Calculated properties

Ni4Bi3PTe4 [P3m1] | rVV10 | electronic DOS in a window of about ±0.4 eV centered on the Fermi energy 0.517 states/eV per atom | Hill-averaged shear modulus GH 16.96 GPa | VRH Young's modulus 45.36 GPa | stiffness matrix element C11 89.08 GPa | stiffness matrix element C12 38.18 GPa | stiffness matrix element C13 31.83 GPa
Ta2Ga [P63/mmc] | PBEsol | min. optical phonon freq. at Γ (imag. as negative) -35.82 cm⁻¹